Simulation summary

We ran HSE06 on Ag3SO4F (P-43m) ([110] axis strained uniaxially by -2%) and found that its calculated band gap is 2.6 eV.
When ZnCoHf2Ge2 (P3m1) is calculated with r²SCAN+rVV10, the density of states within about 0.2 eV of the Fermi level is 0.528 states/eV per atom.
When Pt3NiTi (Cm) is calculated with EAM (force field), the transverse speed of sound in a polycrystal is 1.975 km/s and the elastic Debye temperature is 272.5 K.
We ran r²SCAN+D3(BJ) on Mg4STe3 (P3m1) and found that its hole mass (harmonic mean over directions) is 0.576 m_e.
When NiPt2Fe (P4/mmm) ([001] axis strained uniaxially by -2.25%) is calculated with MACE-MPA-0 (machine-learned potential), the energy relative to the unstrained cell is 2.507 meV/atom and the uniaxial stress, positive in tension is -2.871 GPa.
We ran HSE12+SOC on Al2SeSBr2 (P-1) and found that its calculated band gap is 4.6 eV.
We ran PBEsol on RuPdCaGe2 (I-4m2) and found that its volume is 18 Å³/atom.
When ZnCo3Ca2 (R-3m) is calculated with HSE06, the density of states within about 0.2 eV of the Fermi level is 0.296 states/eV per atom, the spin polarisation near the Fermi level is 58.99 % and the largest spin moment on one atom is 1.958 μB.